First-principles data

H at an interstitial site in amorphous In-Mg oxide (In:Mg = 5:1 at. ratio), mean over sites; HSE06 (relaxed in HSE06) + transition-state theory with r²SCAN prefactors (remark: a learned potential made the glass; not checked against measurements; in r2SCAN it would probably ionise first at some sites; leaves out hops that are too fast for the theory, which lowers the mean); log10 of the lowest-barrier hop's rate per second (charge -1, H moves among the metals, at 100 °C): 3.0; log10 of the lowest-barrier hop's rate per second (charge -1, H moves among the metals, at 250 °C): 5.8; log10 of the lowest-barrier hop's rate per second (charge -1, H moves among the metals, at 400 °C): 7.3
single H trapped at an O vacancy in amorphous In–Sn–O with an In:Sn cation ratio of 5:1, mean over sites; r²SCAN + transition-state theory (remark: a learned potential made the glass; not checked against measurements; in r2SCAN it would probably ionise first at some sites); log10 of the lowest-barrier hop's rate per second (charge +1, from H on metal to a hydroxyl, at 100 °C): -1.2; log10 of the lowest-barrier hop's rate per second (charge +1, from H on metal to a hydroxyl, at 250 °C): 2.9; log10 of the lowest-barrier hop's rate per second (charge +1, from H on metal to a hydroxyl, at 400 °C): 5.3
V_O in amorphous In-Sn-O (In:Sn = 1:1 at. ratio), mean over sites; HISS + transition-state theory with r²SCAN prefactors (remark: a learned potential made the glass; not checked against measurements); log10 of the lowest-barrier hop's rate per second (charge +2, the vacancy moves, at 100 °C): 2.8; log10 of the lowest-barrier hop's rate per second (charge +2, the vacancy moves, at 250 °C): 5.7; log10 of the lowest-barrier hop's rate per second (charge +2, the vacancy moves, at 400 °C): 7.4
F on O's site in amorphous In-Ga-Zn oxide (In:Ga:Zn = 2:1:3), mean over sites; HSE06 + transition-state theory with r²SCAN prefactors (remark: a learned potential made the glass; not checked against measurements; a lower hop is often missed; one hop doesn't show how mobile it is); log10 of the lowest-barrier hop's rate per second (charge +1, F moves to another place, at 100 °C): -12.8; log10 of the lowest-barrier hop's rate per second (charge +1, F moves to another place, at 250 °C): -5.6; log10 of the lowest-barrier hop's rate per second (charge +1, F moves to another place, at 400 °C): -1.6
an O vacancy holding one H in amorphous In-Y oxide (In:Y = 5:1), mean over sites; DD-PBE0 + transition-state theory with r²SCAN prefactors (remark: a learned potential made the glass; not checked against measurements; in r2SCAN it would probably ionise first at some sites); log10 of the lowest-barrier hop's rate per second (charge +1, from H on metal to a hydroxyl, at 100 °C): -1.6; log10 of the lowest-barrier hop's rate per second (charge +1, from H on metal to a hydroxyl, at 250 °C): 2.6; log10 of the lowest-barrier hop's rate per second (charge +1, from H on metal to a hydroxyl, at 400 °C): 5.0
H at an interstitial site in amorphous Ga-Sn oxide (Ga:Sn = 1:1 at. ratio), mean over sites; DD-PBE0 + transition-state theory with r²SCAN prefactors (remark: a learned potential made the glass; not checked against measurements); log10 of the lowest-barrier hop's rate per second (charge +1, the proton moves to another O, at 100 °C): 5.0; log10 of the lowest-barrier hop's rate per second (charge +1, the proton moves to another O, at 250 °C): 7.2; log10 of the lowest-barrier hop's rate per second (charge +1, the proton moves to another O, at 400 °C): 8.5
interstitial F in amorphous In-Ga-Zn oxide (In:Ga:Zn = 3:2:1), mean over sites; HSE06 + transition-state theory with r²SCAN prefactors (remark: a learned potential made the glass; not checked against measurements; a lower hop is often missed; one hop doesn't show how mobile it is); log10 of the lowest-barrier hop's rate per second (charge -1, F moves to another place, at 100 °C): -0.2; log10 of the lowest-barrier hop's rate per second (charge -1, F moves to another place, at 250 °C): 3.6; log10 of the lowest-barrier hop's rate per second (charge -1, F moves to another place, at 400 °C): 5.7
amorphous indium gallium zinc oxide (In:Ga:Zn = 4:1:1 in atomic ratio) with interstitial chlorine, mean over sites; HSE06 (relaxed in HSE06) + transition-state theory with r²SCAN prefactors (remark: a learned potential made the glass; not checked against measurements; a lower hop is often missed; one hop doesn't show how mobile it is); log10 of the lowest-barrier hop's rate per second (charge -1, Cl moves to another place, at 100 °C): -9.0; log10 of the lowest-barrier hop's rate per second (charge -1, Cl moves to another place, at 250 °C): -2.5; log10 of the lowest-barrier hop's rate per second (charge -1, Cl moves to another place, at 400 °C): 1.0
O interstitial defect in a low-density amorphous InGaZnO₄ network (5.24 g cm⁻³), mean over sites; HSE06 + transition-state theory with r²SCAN prefactors (remark: a learned potential made the glass; not checked against measurements; it may sooner change its charge at some sites; a lower hop is often missed); log10 of the lowest-barrier hop's rate per second (charge -2, the spare oxide ion moves on, at 100 °C): 0.6; log10 of the lowest-barrier hop's rate per second (charge -2, the spare oxide ion moves on, at 250 °C): 4.0; log10 of the lowest-barrier hop's rate per second (charge -2, the spare oxide ion moves on, at 400 °C): 5.9
an O vacancy in amorphous In-Ga-Mg oxide (In:Ga:Mg = 1:1:1), mean over sites; HISS + transition-state theory with r²SCAN prefactors (remark: a learned potential made the glass; not checked against measurements; in r2SCAN it would probably ionise first at most sites; a larger cell would probably lower r2SCAN's barrier at most sites); log10 of the lowest-barrier hop's rate per second (charge 0, the vacancy moves, at 100 °C): -13.6; log10 of the lowest-barrier hop's rate per second (charge 0, the vacancy moves, at 250 °C): -5.8; log10 of the lowest-barrier hop's rate per second (charge 0, the vacancy moves, at 400 °C): -1.4
V_O containing one H in amorphous In_3Hf_1Zn_2O_x, mean over sites; HISS + transition-state theory with r²SCAN prefactors (remark: a learned potential made the glass; not checked against measurements); log10 of the lowest-barrier hop's rate per second (charge +1, from H on metal to a hydroxyl, at 100 °C): -7.3; log10 of the lowest-barrier hop's rate per second (charge +1, from H on metal to a hydroxyl, at 250 °C): -1.4; log10 of the lowest-barrier hop's rate per second (charge +1, from H on metal to a hydroxyl, at 400 °C): 1.9
F at an interstitial site in amorphous In-Ga oxide (In:Ga = 1:5 at. ratio), mean over sites; HISS + transition-state theory with r²SCAN prefactors (remark: a learned potential made the glass; not checked against measurements; a lower hop is often missed; one hop doesn't show how mobile it is); log10 of the lowest-barrier hop's rate per second (charge -1, F moves to another place, at 100 °C): 0.3; log10 of the lowest-barrier hop's rate per second (charge -1, F moves to another place, at 250 °C): 3.9; log10 of the lowest-barrier hop's rate per second (charge -1, F moves to another place, at 400 °C): 5.9